Calculations on AlAsGaSb (space group P3m1, #156) (+3.6% uniaxial strain along [1-100]) with PET-MAD-S 1.6 (machine-learned potential) yield a mean atomic volume of 26.7 A^3/atom.
Calculations on B5N2P3 (space group Imm2, #44) with DFT-PBE yield a mean atomic volume of 9.3 A^3/atom.
Calculations on Sb7Sn (space group R-3, #148) with DFT-PBE yield a mean atomic volume of 30.5 A^3/atom.
Calculations on CoGeIr (space group P6_3/mmc, #194) (at 12 GPa) with PET-MAD-S 1.6 (machine-learned potential) yield a mean atomic volume of 12.1 A^3/atom.